Simulation summary

compound; space group; system; functional; work function [eV]
V-Mo-Fe compound V₆Mo₅Fe; Immm; (1 0 1) slab; r2SCAN; 4.00